{"formula": "the gas-phase silylation Co(CH2CHCH2)(CO)3 + Si2Cl6 → Co(SiCl3)(CO)3 + SiCl3CH2CHCH2", "xc": "ωB97X-D3(BJ)", "remark": "an atom bridges the metal and another atom in the product", "Si–C internuclear separation for the new bond in the second-listed product [angstrom]": 1.85, "second-product Mayer bond order for the newly created Si–C bond": 1.10, "Hirshfeld charge on Si in the second product [e]": 0.36}
{"formula": "intermediate in the aqueous cleavage of the Si-C bond of SiF3-C(SiH3)3 (a cluster model of SiC or SiCO) by HF", "case": "3 further explicit waters, etchant at 1 mol/L, associative path; at this point: adduct", "xc": "B3LYP-D4/C-PCM", "Si–C distance to the leaving group [angstrom]": 1.877}
{"formula": "gas-phase reaction Si(CH₃)₂(OCH₃)₂ + CH₃OH → Si(CH₃)(OCH₃)₃ + CH₄", "xc": "ωB97X-D3(BJ)", "bond length r(Si–C) (reactant 1, reacting bond) [angstrom]": 1.86, "Mayer bond order of the reacting Si-C bond in the first reactant": 1.15, "Hirshfeld partial charge on the Si atom of the first reactant [e]": 0.47, "length of the hydrogen–oxygen bond that reacts in the second reactant [angstrom]": 0.96, "Mayer bond index for the H-O bond that reacts in the second reactant": 0.98}
{"formula": "intermediate in the gas-phase ligand-exchange reaction Pt(CH₂CHCH₂)₂ + SiCl(CH₃)₃ → Pt(CH₂CHCH₂)Cl + Si(CH₂CHCH₂)(CH₃)₃", "case": "singlet, containing the reactant's Pt–C bond and the product's Pt–Cl bond but no other reacting bond", "xc": "ωB97X-D3(BJ)", "d(Si–C) for the bond formed by the reaction [angstrom]": 3.01, "Si–C Mayer BO (bond made in the reaction)": 0.13}
{"formula": "intermediate in the aqueous cleavage of the Si-C bond of Si(OH)3-C6H5 (a cluster model of a low-k film, as made or after a plasma) by F⁻", "case": "3 further explicit waters, etchant at 1 mol/L, associative path; at this point: adduct", "xc": "B3LYP-D4/C-PCM", "Si–C distance to the leaving group [angstrom]": 1.885, "new Si–F bond length [angstrom]": 1.787, "angle between the newly formed bond and the leaving-group bond [°]": 90}
{"formula": "intermediate in the aqueous oxidation of the Si-C bond of Si(OSiH3)(OH)2-CH3 (a cluster model of a low-k organosilicate) by H2SO5", "case": "3 further explicit waters, etchant at 1 mol/L, its parts already together, multistep oxidation; at this point: adduct", "xc": "B3LYP-D4/C-PCM", "Si–C distance to the leaving group [angstrom]": 1.861}
{"formula": "the first transition state in the aqueous cleavage of the Si-C bond of Si(OSiH3)2(OH)-CH3 (a cluster model of a low-k organosilicate) by water (helped by ethylenediamine)", "case": "3 further explicit waters, etchant at 1 mol/L, associative path; at this point: Si-O forms and H transfer", "xc": "B3LYP-D4/C-PCM", "Si–C distance to the leaving group [angstrom]": 1.863, "magnitude of the unstable-mode frequency [cm^-1]": 633, "r(Si–O, forming) [angstrom]": 2.193, "forming bond–leaving group bond angle [°]": 84}
{"formula": "first transition state in the aqueous cleavage of the Si-C bond of SiF3-C6H5 (a cluster model of a low-k film, as made or after a plasma) by acid hydrolysis with H3O⁺", "case": "3 further explicit waters, etchant at 1 mol/L, associative path; at this point: Si-O forms", "xc": "B3LYP-D4/C-PCM", "Si–C distance to the leaving group [angstrom]": 1.840, "magnitude of the unstable-mode frequency [cm^-1]": 114, "r(Si–O, forming) [angstrom]": 2.308, "forming bond–leaving group bond angle [°]": 88}
{"formula": "the transition state of the gas-phase reaction CoCp(CO)2 + Si(OCH3)(OSiH3)3 → Co(CH3O)(CO)2 + Si(OSiH3)3(cyclo[CHCHCHCHCH])", "case": "singlet path, step 1 of 2; second reactant: a molecular model of a methoxy group; surface modeled: silica", "xc": "ωB97X-D3(BJ)", "d(Si–C) for the bond formed by the reaction [angstrom]": 2.10, "Si–C Mayer BO (bond made in the reaction)": 0.69}
{"formula": "intermediate in the aqueous cleavage of the Si-C bond of Si(OH)3-CF3 (a cluster model of a low-k film, as made or after a plasma) by OH⁻", "case": "3 further explicit waters, etchant at 1 mol/L, associative path; at this point: adduct", "xc": "B3LYP-D4/C-PCM", "Si–C distance to the leaving group [angstrom]": 2.009}
{"formula": "the transition state of the gas-phase ligand exchange AlH(CH3)2 + SiF4 → AlH(CH3)F + SiF3CH3", "case": "singlet path", "xc": "ωB97X-D3(BJ)", "length of the developing silicon–carbon bond [angstrom]": 2.39, "Mayer's bond order for the nascent silicon-carbon bond": 0.44}
{"formula": "transition state of the gas-phase ligand exchange SiH2(CH3)2 + SiH4 → SiH3CH3 + SiH3CH3", "case": "on the singlet potential energy surface", "xc": "ωB97X-D3(BJ)", "length of the developing silicon–carbon bond [angstrom]": 2.11, "Mayer's bond order for the nascent silicon-carbon bond": 0.60}
{"formula": "intermediate in the aqueous oxidation of the Si-C bond of Si(OH)F2-CH2SiH3 (a cluster model of SiC or SiCO) by H2SO5", "case": "3 further explicit waters, etchant at 1 mol/L, its parts already together, multistep oxidation; at this point: adduct", "xc": "B3LYP-D4/C-PCM", "Si–C distance to the leaving group [angstrom]": 1.856}
{"formula": "the transition state of the gas-phase reaction HfCpCl3 + Si(OCH3)(OSiH3)3 → Hf(CH3O)Cl3 + Si(OSiH3)3(cyclo[CHCHCHCHCH])", "case": "singlet path; second reactant: a molecular model of a methoxy group; surface modeled: silica", "xc": "ωB97X-D3(BJ)", "remark": "another of the model's groups binds in the highest saddle, which may lie too low", "length of the developing silicon–carbon bond [angstrom]": 2.70, "Mayer's bond order for the nascent silicon-carbon bond": 0.21}
{"formula": "second transition state in the aqueous cleavage of the Si-C bond of Si(OH)F2-CH3 (a cluster model of a low-k organosilicate) by HF with H3O⁺", "case": "3 further explicit waters, etchant at 1 mol/L, its parts already together, associative path; at this point: Si-O forms, Si-C breaks and H transfer", "xc": "B3LYP-D4/C-PCM", "Si–C distance to the leaving group [angstrom]": 2.022, "magnitude of the unstable-mode frequency [cm^-1]": 1132, "r(Si–O, forming) [angstrom]": 3.079, "forming bond–leaving group bond angle [°]": 58}
{"formula": "reactant complex of the gas-phase reaction CoCp2 + Si(OCH3)(OSiH3)3 → Co(CH3O)Cp + Si(OSiH3)3(cyclo[CHCHCHCHCH])", "case": "doublet; second reactant: a molecular model of a methoxy group; surface modeled: silica", "xc": "ωB97X-D3(BJ)", "d(Si–C) for the bond formed by the reaction [angstrom]": 3.90, "Si–C Mayer BO (bond made in the reaction)": 0.00}
{"formula": "the first transition state in the aqueous cleavage of the Si-C bond of Si(OH)3-CH3 (a cluster model of a low-k organosilicate) by HF2⁻", "case": "1 further explicit water, etchant at 1 mol/L, associative path; at this point: Si-F forms", "xc": "B3LYP-D4/C-PCM", "Si–C distance to the leaving group [angstrom]": 1.859, "magnitude of the unstable-mode frequency [cm^-1]": 131, "r(Si–F, forming) [angstrom]": 2.179, "forming bond–leaving group bond angle [°]": 84}
{"formula": "transition state of the gas-phase ligand exchange Ni(CH2CHCH2)Cp + SiH(CH3)3 → NiHCp + Si(CH2CHCH2)(CH3)3", "case": "via the spin-triplet route", "xc": "ωB97X-D3(BJ)", "length of the developing silicon–carbon bond [angstrom]": 2.12, "Mayer's bond order for the nascent silicon-carbon bond": 0.66}
{"formula": "exchange reaction SiBr₄(g) + Al(C₂H₅)₃(g) → SiBr₃CH₂CH₃(g) + Al(C₂H₅)₂Br(g)", "xc": "ωB97X-D3(BJ)", "new Si–C bond length in the first product [angstrom]": 1.85, "Si–C Mayer bond order in the first product (new bond)": 1.14, "Hirshfeld charge q(Si) in the first product [e]": 0.30, "Al–Br internuclear separation for the new bond in the second-listed product [angstrom]": 2.27, "second-product Mayer bond order for the newly created Al–Br bond": 1.12, "Hirshfeld charge on Al in the second product [e]": 0.54}
{"formula": "second transition state in the aqueous cleavage of the Si-C bond of SiF3-CH2Si(OH)3 (a cluster model of SiC or SiCO) by HF", "case": "3 further explicit waters, etchant at 1 mol/L, associative path; at this point: Si-O forms, Si-C breaks and H transfer", "xc": "B3LYP-D4/C-PCM", "Si–C distance to the leaving group [angstrom]": 1.993, "magnitude of the unstable-mode frequency [cm^-1]": 1190, "r(Si–O, forming) [angstrom]": 2.993, "forming bond–leaving group bond angle [°]": 60}
{"formula": "SiH(CH₃)₃ + PH₃ → CH₃SiH(CH₃)PH₂ + CH₄ protolysis transition state in the gas phase", "case": "on the singlet potential energy surface", "xc": "ωB97X-D3(BJ)", "length of the breaking Si–C bond [angstrom]": 2.17, "Mayer bond order of the breaking Si–C bond": 0.57, "length of the breaking H–P bond [angstrom]": 1.93, "Mayer bond order of the breaking H–P bond": 0.35, "length of the developing silicon–phosphorus bond [angstrom]": 2.69, "Mayer's bond order for the nascent silicon-phosphorus bond": 0.42}
{"formula": "second transition state in the aqueous cleavage of the Si-C bond of Si(OH)F2-CH2SiH3 (a cluster model of SiC or SiCO) by OH⁻ with N(CH3)4⁺", "case": "3 further explicit waters, etchant at 1 mol/L, its parts already together, associative path; at this point: Si-C breaks and H transfer", "xc": "B3LYP-D4/C-PCM", "Si–C distance to the leaving group [angstrom]": 2.714, "magnitude of the unstable-mode frequency [cm^-1]": 346}